Computed values

trigonal Bi20 Se3(0001) surface in No. 164
functional: r2SCAN+D4
γ_surf: 0.2 J/m^2

orthorhombic B2 Fe2 Pt1(131) surface in No. 65
functional: DFT-r2SCAN
γ_surf: 2.1 J/m^2

monoclinic Co2 Rh1(20-1) surface in No. 12
functional: DFT-r2SCAN
γ_surf: 2.2 J/m^2

monoclinic Cd3 Ge1 S6 Sr1(201) surface in No. 9
functional: DFT-r2SCAN
γ_surf: 0.5 J/m^2